First-principles data

| crystal | symmetry | case | functional | remark | result |
|---|---|---|---|---|---|
| Si(100)-(2×1), with one H on each dimer atom | - | reaction Si-H* + SiH3Cl → Si-Cl* + SiH4, 1.18 nm² cell | optB88-vdW//r2SCAN+rVV10 | r2SCAN+rVV10 missed its lab check on barriers | energy barrier with respect to the adsorbed state 1.64 eV; transition-state energy relative to the separated reactants 1.30 eV |
| monoclinic HfO2 | P21/c | Ca on Hf's site, net spin 1 μB at charge -1 and 0 μB at charge -2 | hybrid DFT (HSE06) | one charge is never the lowest (negative U) | mass-weighted displacement ΔQ between charge states -1 and -2 3.08 amu^½ Å; largest atomic displacement between the -1 and -2 charge states 0.17 Å |
| glassy InGaZnO4 | - | O atom (bonded to 2 In and 1 Ga; 3.02 Å from the defect) at interstitial H (charge -1; as a hydroxyl; nearest metals Ga at 2.4 Å, Ga at 2.4 Å, Zn at 2.6 Å, Zn at 3.1 Å and Zn at 3.1 Å) | DFT (r2SCAN) | not checked against measurements; a learned potential made the glass; metals trap two of the electrons, and in HSE06 such forms are almost never as stable as charge +1; includes a lasting rearrangement of the glass; without the cell's charged background, about 0.2 eV higher per unit of positive charge; with the core hole its sign may differ | initial-state contribution to the O 1s binding energy shift from the average over O atoms in the defect-free film 0.19 eV; initial-state O 1s core-level binding energy shift relative to the same atom in the defect-free structure -0.06 eV |
| α-cristobalite SiO2(101) with 4.9 single silanols per nm² | - | reaction O-SiMe3* + SiH2(NEt2)2 → O-SiH2(NEt2)* + SiMe3(NEt2) (inhibitor's displacement; following O-H* + SiMe3(NMe2) → O-SiMe3* + HNMe2; the grafted Si is bonded to one O of the surface), 1.63 nm² cell | HSE06-D3(BJ)//r2SCAN+rVV10 | not checked against measurements; a higher saddle may lie on the way | activation energy with respect to the adsorbed reactant 2.50 eV; transition-state energy relative to the separated reactants 1.43 eV; reverse reaction barrier relative to the adsorbed product state 2.05 eV; overall energy barrier including desorption (largest rise from any state to a later one) 2.50 eV |
| substitutional manganese impurity on a host site 0.7 Å below the stepped (321) face of molybdenum | - | - | RPBE on rescaled rev-vdW-DF2 geometries | the same calculation in rev-vdW-DF2 missed its lab check on pure metals; reference state: its moment differs between functionals, so its structure may too | ΔE_seg (this site minus the equivalent site at 4.0 Å depth) -0.42 eV |
| reaction Ru(PhEt)(chd)* + O* → Ru(PhEt)* + cyclo[CH(O)CH2CH2CHCHCH]* on Ru(10-15) | - | PhEt: ethylbenzene, chd: 1,3-cyclohexadiene | rev-vdW-DF2 | this method missed its lab check; a bond is so stretched that an adsorbate may be little more than its pieces; the barrier may be far too high, as the path may not begin at the reactant's lowest pose; the path may not begin at the reactant's pose; DFT didn't follow the whole path | activation barrier with respect to the separately adsorbed reactants 3.33 eV |
| Σ3 asymmetric [1-10] tilt GB with boundary planes (55-1) and (117) in CsCl-type NiAl | - | - | DFT (PBEsol) | not checked against measurements; a lower structure may exist | work of separation of the interface 3.82 J/m^2 |
| MFM capacitor at V = 0 (film: Pca21 Hf0.5Zr0.5O2 (001), both electrodes: Mo (110)) | - | 8 cation planes thick, ordered alloy, bcc Mo strained to fit the film, abrupt single-domain model, polarization counted from cubic fluorite, with Ti in place of all the outermost cations at its top interface, polarized toward the top interface | TASK on r2SCAN+rVV10 geometries | not checked against measurements | electron barrier shift ΔΦe at the upper interface (nonstoichiometric minus stoichiometric) 0.70 eV |
| the reaction Al(CH3)2Cl* → Al(CH3)2* + Cl* on Al-terminated γ-TiAl(110) | - | - | harmonic transition-state theory on optB88-vdW//rev-vdW-DF2 | the same calculation in rev-vdW-DF2 missed its lab check on barriers | 200 °C forward rate constant, log10(k/s⁻¹) 10.3; 300 °C forward rate constant, log10(k/s⁻¹) 10.8; 400 °C forward rate constant, log10(k/s⁻¹) 11.1; log10 of the reactive sticking coefficient at 300 °C 0.0 |
| 4H-SiC | - | O_i–N_C complex, 4H polytype, charge +1, Cs symmetry, local vibrational mode: the 2nd highest of 2, in a phonon gap | HSE06 at r2SCAN's lattice | its lab check passed, but had no case like this | wave number within the harmonic approximation 725 1/cm |